First-principles data

| compound | symmetry | system | functional | remark | result |
|---|---|---|---|---|---|
| Cu$_{6}$Pd$_{2}$Sn$_{3}$ | C2/m | - | PBEsol | - | DOS near E$_{F}$ (about ±0.4 eV) 0.294 states/eV per atom; mixing enthalpy with respect to C2/m Pd$_{8}$Sn$_{3}$ and C2/m Cu$_{8}$Sn$_{3}$ -38.46 meV atom⁻¹ |
| Pd$_{2}$Te$_{2}$SeS | - | Br$_{\mathrm{Se}}$ in a sheet, 1-in-4 replacement | HISS | - | DOS near E$_{F}$ (about ±0.4 eV) 0.281 states/eV per atom |
| Ca$_{5}$As$_{3}$ | P6$_{3}$/mcm | - | TM | - | DOS near E$_{F}$ (about ±0.4 eV) 0.256 states/eV per atom |
| Hf$_{4}$AlC$_{2}$Se | P$\bar{6}$m2 | Te$_{\mathrm{Se}}$, 1-in-4 replacement | r2SCAN | - | DOS near E$_{F}$ (about ±0.4 eV) 0.228 states/eV per atom |
| Y$_{2}$CuO$_{4}$ | Cmce | Zr$_{\mathrm{Y}}$, 1-in-8 replacement | HSE06 | - | DOS near E$_{F}$ (about ±0.4 eV) 0.092 states/eV per atom |
| Ta$_{4}$InC$_{2}$As | P$\bar{6}$m2 | - | r2SCAN | - | DOS near E$_{F}$ (about ±0.4 eV) 0.361 states/eV per atom |
| MgTiPd$_{14}$ | P4/mmm | V$_{\mathrm{Pd}}^{0}$ (site 1 of 5), periodic cell with 32 atoms | TM | - | DOS near E$_{F}$ (about ±0.4 eV) 1.078 states/eV per atom |
| La$_{5}$NS$_{4}$ | C2/m | Gd$_{\mathrm{La}}$ (site 2 of 3), 1-in-15 replacement | HSE06 | - | DOS near E$_{F}$ (about ±0.4 eV) 0.342 states/eV per atom; degree of spin polarisation around E$_{F}$ 0.22 %; net magnetic moment of the simulation cell (spin only) 7.086 μB; maximum local spin moment 7.017 μB |
| Nb$_{3}$V$_{2}$CN$_{4}$ | P3m1 | Bi$_{\mathrm{Nb}}$ (site 1 of 3), 1-in-12 replacement | r2SCAN+SOC | - | DOS near E$_{F}$ (about ±0.4 eV) 0.373 states/eV per atom |
| Ir$_{3}$Ni$_{5}$Si$_{8}$ | Cm | Pd$_{\mathrm{Ir}}$ (6-fold site), 1-in-6 replacement | HSE06 | - | DOS near E$_{F}$ (about ±0.4 eV) 0.173 states/eV per atom |
| Ti$_{8}$C$_{3}$N$_{2}$ | C2/m | C$_{\mathrm{N}}^{0}$, periodic cell with 26 atoms | HSE06 | - | DOS near E$_{F}$ (about ±0.4 eV) 0.333 states/eV per atom |
| MnPtNi$_{2}$N | P4/mmm | Cd$_{\mathrm{Mn}}$, 1-in-8 replacement | PBEsol | doubtful: it relaxed to a cell whose proportions differ from the given one's by over 8% | DOS near E$_{F}$ (about ±0.4 eV) 0.957 states/eV per atom; degree of spin polarisation around E$_{F}$ -3.17 %; net magnetic moment of the simulation cell (spin only) 4.518 μB; maximum local spin moment 2.846 μB |
| Zr$_{2}$RuZn | P4/mmm | - | HSE06 | - | DOS near E$_{F}$ (about ±0.4 eV) 0.307 states/eV per atom |
| CoAu$_{2}$Cu$_{3}$Sn$_{6}$ | P3m1 | Ni$_{\mathrm{Cu}}$ (next to 1 Co, 1 Cu and 6 Sn), 1-in-9 replacement | PBEsol | - | DOS near E$_{F}$ (about ±0.4 eV) 0.441 states/eV per atom |
| Y3Al2 | P4/mbm | neutral Al-on-Y antisite (4-fold site), 30-atom cell | vdW-DF2 | - | DOS near E$_{F}$ (about ±0.4 eV) 1.093 states/eV per atom |
| L12 VIr$_{3}$ | - | Fe$_{\mathrm{Ir}}$, with 4.17% iron | r2SCAN | - | DOS near E$_{F}$ (about ±0.4 eV) 0.598 states/eV per atom |
| Zr2PdGa | P4/mmm | Al substituting for Ga, 25% Al | HSE06 | - | DOS near E$_{F}$ (about ±0.4 eV) 0.614 states/eV per atom |
| PtCuAl$_{4}$ | C2/m | - | r2SCAN | doubtful | DOS near E$_{F}$ (about ±0.4 eV) 0.306 states/eV per atom |
| Ca3LaNi8 | R3m | neutral Ca vacancy (next to 4 Ca and 12 Ni), 36-atom cell | HISS | - | DOS near E$_{F}$ (about ±0.4 eV) 0.353 states/eV per atom |
| Fe$_{3}$Co$_{4}$Ni$_{5}$ | P2/m | Fe$_{\mathrm{Co}}^{0}$ (next to 1 Co, 4 Fe and 7 Ni), periodic cell with 24 atoms | PBEsol | - | DOS near E$_{F}$ (about ±0.4 eV) 0.892 states/eV per atom; degree of spin polarisation around E$_{F}$ -39.38 %; net magnetic moment of the simulation cell (spin only) 35.61 μB; maximum local spin moment 2.692 μB |
| Hf6GaBi2 | P-62m | neutral Hf-on-Bi antisite, 27-atom cell | PBEsol | - | DOS near E$_{F}$ (about ±0.4 eV) 0.618 states/eV per atom |
| LaRhAl4Si2 | P4/mmm | - | PBEsol | - | DOS near E$_{F}$ (about ±0.4 eV) 0.320 states/eV per atom |
| IrBiO4 | P-1 | neutral Bi vacancy, 36-atom cell | r2SCAN | - | DOS near E$_{F}$ (about ±0.4 eV) 0.615 states/eV per atom |
| Re$_{4}$Al$_{11}$ | P$\bar{1}$ | - | LDA | - | DOS near E$_{F}$ (about ±0.4 eV) 0.220 states/eV per atom |
| NbSnS$_{2}$Se$_{2}$ | P$\bar{3}$m1 | - | rVV10 | - | DOS near E$_{F}$ (about ±0.4 eV) 0.353 states/eV per atom |
| MgZr2Rh | P4mm | neutral Mg vacancy, 32-atom cell | PBEsol | - | DOS near E$_{F}$ (about ±0.4 eV) 0.643 states/eV per atom |
| Sr$_{6}$Ru$_{3}$O$_{14}$ | P3 | - | r2SCAN | not the ground state; doubtful: two programs disagree under PBEsol | DOS near E$_{F}$ (about ±0.4 eV) 0.237 states/eV per atom; degree of spin polarisation around E$_{F}$ -95.33 % |
| HfFeCoGa | F-43m | Ge substituting for Ga, 1 in 8 | r2SCAN | - | DOS near E$_{F}$ (about ±0.4 eV) 0.532 states/eV per atom |
| Sr$_{2}$Cu$_{4}$GeAs$_{3}$ | C222 | - | HISS | - | DOS near E$_{F}$ (about ±0.4 eV) 0.237 states/eV per atom |
| Y$_{3}$Pt$_{2}$Ni | P2$_{1}$/m | V$_{\mathrm{Y}}^{0}$ (next to 2 Ni and 5 Pt), periodic cell with 24 atoms | vdW-DF3-opt2 | - | DOS near E$_{F}$ (about ±0.4 eV) 0.630 states/eV per atom |
| michenerite (PdBiTe) | - | H$_{\mathrm{i}}^{0}$, periodic cell with 24 atoms | SCAN+rVV10 | - | DOS near E$_{F}$ (about ±0.4 eV) 0.412 states/eV per atom |
| SnSi$_{6}$C$_{2}$Ge$_{5}$ | P1 | - | GFN1-xTB (tight binding) | - | DOS near E$_{F}$ (about ±0.4 eV) 0.124 states/eV per atom |